GGA-PBEsol predicts that MgZnCdO3 [P1] (remark: doubtful) has an ε∞ (isotropic average) of 4.873 and a directionally averaged long-wavelength refractive index of 2.208. GGA-PBEsol predicts that Ba₂O₅Y₂ [Ima2, no. 46] has an ε∞ (isotropic average) of 4.078 and a directionally averaged long-wavelength refractive index of 2.019.